First-principles data

Q: What does r²SCAN give for CuPd2Mn (space group #225)?
A: The mean Bader basin volume (Mn) is 10.7 Å³, the mean Bader basin volume (Pd) is 16.9 Å³ and the mean Bader basin volume (Cu) is 11.6 Å³.